Simulation summary

- MgBe2As2 (space group P-3m1): r2SCAN mean atomic volume 16 Å³ per atom